{"compound": "titania (TiO2)", "space_group": "P4_2/mnm, No. 136", "system": "rutile-type structure, uniaxial tension along [001], other stresses relaxed", "method": "r²SCAN", "remark": "past the first instability in r2SCAN", "transverse strain ε⊥ orthogonal to [100] and the load under an applied tensile strain of 1% [%]": -0.3, "transverse strain ε⊥ orthogonal to [100] and the load under an applied tensile strain of 2.5% [%]": -0.9, "transverse strain ε⊥ orthogonal to [100] and the load under an applied tensile strain of 5% [%]": -1.7, "transverse strain ε⊥ orthogonal to [100] and the load under an applied tensile strain of 7.5% [%]": -2.5, "transverse strain ε⊥ orthogonal to [100] and the load under an applied tensile strain of 10% [%]": -3.2, "transverse strain ε⊥ orthogonal to [100] and the load under an applied tensile strain of 12.5% [%]": -3.9}
{"compound": "amorphous Si2N2O with 1.7 NH2, 3.4 OH and 3.4 NH per nm²", "system": "etch step (*O)SiF3 + HCl(g) → *OH + SiClF3(g) (HCl breaking the last Si-O back bond; once the site has reacted with 2 HF; the site also has a dative bond to *NH2), at the Si that starts bonded to F at 1.64, F at 1.64, F at 1.67, N at 1.75 and O at 1.77 Å, whose 1.77 Å bond breaks, 1.18 nm² cell", "method": "r2SCAN+rVV10", "remark": "its edge-sharing tetrahedra may be unusually reactive; one patch of a glass that a learned potential made; one site of one small amorphous model; the reference surface relaxed to a lower form; the surface is metastable, as it has a lower form", "position of the slab's highest occupied electronic level after the step and loss of any gaseous product (vacuum level set to zero) [eV]": -5.26, "lowest unoccupied energy level of the slab relative to vacuum after the reaction step and removal of any gaseous product [eV]": -0.99, "shift in the out-of-plane dipole per cell relative to the pre-step surface (positive toward vacuum, after reaction and loss of any volatile product) [e Å]": 0.55}
{"compound": "W(110) surface with a 1/2 ML (2×1) oxygen overlayer in threefold sites", "system": "surface W atom (bonded to 2 O and 10 W, and to Zn of the adsorbate; 1.2 Å below the adsorbate-free surface's top heavy atom) beside the adsorbed product of the step ZnEt2 → ZnEt* + Et*, θ = 0.88 nm⁻²", "method": "PBEsol ΔSCF on r2SCAN+rVV10 geometries", "remark": "its lab check passed, but had no case like this; the product may have lower forms", "W 4f7/2 core-level binding energy relative to EF (calibrated against one experimental peak) [eV]": 31.67, "EB(W 4f7/2) − EB(substrate W 4f7/2) [eV]": 0.28}
{"compound": "HfH(NH)F* → HfH(NH)* + F* on Hf/N-terminated HfN(100)", "method": "optB88-vdW//rev-vdW-DF2", "remark": "the same calculation in rev-vdW-DF2 missed its lab check", "forward barrier Ea,fwd, referenced to the adsorbed reactant [eV]": 1.22}
{"compound": "cyclic adsorbate cyclo[CH2CH2CHCHCH2CHCHCH] on a Rh(100) slab", "method": "rev-vdW-DF2", "remark": "some starts fell apart, so it may be short-lived", "nearest-neighbour C_ads–Rh_surf distance [Å]": 2.12, "max. C-C bond length (adsorbate) [Å]": 1.53}
{"compound": "reaction Ru(C6H6)(chd)* → Ru(cyclo[CH2CHCHCHCHCH])(C6H6)* + H* on Ru(10-15) precovered with 5.9 O per nm²", "system": "1.69 nm² cell, chd: 1,3-cyclohexadiene", "method": "r2SCAN+rVV10//rev-vdW-DF2", "remark": "the same calculation in rev-vdW-DF2 missed its lab check on clean surfaces' barriers; the barrier may be far too high, as the path may not begin at the reactant's lowest pose; the layer rearranges into a higher form than its reference, and a lower one may exist; the search may have missed a lower arrangement of the layer; the barrier may be too low, as DFT didn't follow the whole path; the clean surface's value is doubtful", "transition-state energy relative to that on the clean surface, both referenced to the gas phase [eV]": 1.24}
{"compound": "the aqueous cleavage of the Si-N bond of Si(NH2)(OH)2-NH2 (a cluster model of silicon nitride) by HO2⁻ (keeping its O-O bond)", "system": "3 further explicit waters, etchant at 1 mol/L, associative path", "method": "ωB97M-V/C-PCM//B3LYP-D4", "remark": "this method missed its lab check; the change with temperature is unreliable; ωB97M-V's Si-N barriers are far below those from measured etch rates", "log10 of the per-bond transition state theory rate in s⁻¹ at 80 °C in 1 M etchant": 6.6}
{"compound": "low-density amorphous InGaZnO4 (5.24 g/cm³)", "system": "O atom (bonded to 1 Ga and 3 Zn; 3.52 Å from the defect) at an O vacancy with one H 3.7 Å away (charge -1; as H on metal; the missing O was bonded to 1 In and 2 Zn; the metals nearest to the vacant site are In at 1.7 Å, Zn at 1.8 Å, Zn at 1.9 Å, Zn at 2.5 Å and Zn at 3.2 Å)", "method": "r²SCAN", "remark": "not checked against measurements; a learned potential made the glass; metals trap two of the electrons, and in HSE06 such forms are almost never as stable as charge +1; without the cell's charged background, about 0.2 eV higher per unit of positive charge; with the core hole its sign may differ", "O 1s BE shift (initial state only) vs. mean O BE of the defect-free film [eV]": -0.18, "defect-induced initial-state shift in the O 1s binding energy of the same atom [eV]": -0.10}